{"compound": "wurtzite ZnO", "system": "molybdenum replacing zinc, charge +3, 1 unpaired electron", "method": "r2SCAN", "distance from Mo to O (the nearest O) [Å]": 1.80, "stretching force constant between Mo and O (the nearest O) [eV/Å²]": 23.6, "distance from Mo to O (the 2nd to 3rd nearest O) [Å]": 1.89, "stretching force constant between Mo and O (the 2nd to 3rd nearest O) [eV/Å²]": 14.0, "distance from Mo to O (the 4th nearest O) [Å]": 1.98, "stretching force constant between Mo and O (the 4th nearest O) [eV/Å²]": 9.8}